DFT results

the RhPtCu2(11-20) surface (space group R3m, No. 160) (6.6 Å thin film) was studied in PET-OMAD-S (machine-learned potential), where its surface energy equals 2.20 J/m2.
Te_P (site 2 of 2) in Ga4NP3 (space group Pmm2, No. 25) (1 of 12 replaced) was studied in PBEsol, where its substitution energy equals 0.89 eV.
Within r2SCAN+SOC, the (100) surface of BaRhIrSn2 (space group P4/nmm) (4.6 Å film) (remark: doubtful: it includes the strain energy of another functional's geometry) is found to have a surface energy of 0.82 J/m2.
CaGe2O5 (space group Pbam, No. 55) was studied in r2SCAN, where its energy of formation equals -2.32 eV/atom.
Au_Hf in NaCl-type HfC (1 of 16 replaced) was studied in r2SCAN, where its density of states within about 0.4 eV of the Fermi level equals 0.165 states/eV per atom.
Within PBEsol, Ir_Co in InCoSb (space group F-43m, No. 216) (1 of 8 replaced) is found to have a density of states within about 0.4 eV of the Fermi level of 0.684 states/eV per atom.
Within PET-OMat-S (machine-learned potential), the SrIrCoO6(11-20) surface (space group P312, No. 149) (5.1 Å thin film) is found to have a surface energy of 0.66 J/m2.
Within r2SCAN, Cd_Cu in Sr3Cu2Zn2Sb4 (space group P-3m1, No. 164) (1 of 8 replaced) is found to have a theoretical gap between filled and empty levels of 0.000 eV.
Within r2SCAN, W_Sn in IrSn2 (space group Fm-3m, No. 225) (1 of 16 replaced) (remark: doubtful) is found to have a substitution energy of 0.47 eV.
Within PBEsol, In4Bi3SbO8 (space group R-3m) is found to have a volume of 16.5 Å³/atom.
the Mg8Bi(110) surface (space group I4/mmm, No. 139) (13.7 Å thin film) was studied in r2SCAN, where its surface energy equals 0.79 J/m2.
Within PBEsol, Mg3HgTe2Se2 (space group Cmm2, No. 35) (remark: doubtful) is found to have a static permittivity of 10.9.
Within PBEsol, a (010) film of Nb3MoRu2 (about 13 Å thick ({110} on the underlying cubic axes), with Ir for the outermost Ru) is found to have a work function of 4.52 eV.
Within PBEsol, P substituting for N (next to 3 Hf and 3 Sc) in Sc4Hf3TaN8 (space group R-3m) (1 in 16) is found to have a substitution energy of 3.82 eV.
The (010) surface of MnCr2TeO8 (space group Cmmm) (9.6 Å film) was studied in PBEsol (remark: not the ground state), where its density of states within about 0.2 eV of the Fermi level equals 0.356 states/eV per atom, its spin polarisation near the Fermi level equals 65.63 % and its largest spin moment on one atom equals 2.413 μB.
A two-dimensional crystal of CrS2 (space group R3m, No. 160) (3L) was studied in r2SCAN+D3(BJ) (remark: doubtful), where its electron affinity equals 5.16 eV.
Within r2SCAN, Ni substituting for Mn (site 1 of 2) in Ti3Mn2 (space group P4/mmm) (1 in 16) (remark: doubtful: the cells may be in different spin or electronic states, so their differences needn't come from the stated change) is found to have a density of states within about 0.4 eV of the Fermi level of 0.952 states/eV per atom, a spin polarisation near the Fermi level of -47.54 % and a net spin moment of the cell of 9.893 μB.
NbMo3S4Se4 (space group P-6m2, No. 187) was studied in rVV10, where its density of states within about 0.4 eV of the Fermi level equals 0.239 states/eV per atom.
Si3GeS4 (space group Cm, No. 8) was studied in HISS, where its theoretical band gap equals 1.02 eV.
Within PBEsol, CrFeCoGa (space group F-43m, No. 216) (remark: without LO-TO splitting) is found to have a top optical phonon of 265 cm-1.
Within PBEsol, a (001) thin film of CeTeCl (thickness of about 8 Å, with substitution of the outermost Te by S) is found to have a mean distance to the nearest neighbour of 3.019 Å, a height between the outermost atoms of 5.283 Å and a distance from a replaced site to the nearest atom of the rest of the film of 3.195 Å.
Within r2SCAN, the (100) surface of Ru2Ni3Al5 (space group Cmmm) (6.1 Å film) is found to have a surface energy of 2.19 J/m2.
Within optPBE-vdW, P_S (site 1 of 3) in a sheet of Zr2S3Se (1 of 18 replaced) (remark: doubtful: it includes the strain energy of another functional's geometry) is found to have a substitution energy of 2.60 eV.
Within r2SCAN+D3(BJ), Bi_Sn (site 3 of 3) in NbSn3S7Se (space group P3m1, No. 156) (1 of 9 replaced) is found to have a substitution energy of 1.50 eV.